First-principles data

Li4AlSi2 (P-4m2, no. 115) was studied in a learned potential, on a structure that the potential relaxed and DFT didn't, where its volume by a learned potential, on a structure that it relaxed and DFT didn't equals 15.37 Å³ per atom, its formation energy by a learned potential, on a structure that it relaxed and DFT didn't equals -0.189 eV per atom and its energy above rivals by a learned potential, on a structure that it relaxed and DFT didn't equals 88 meV per atom.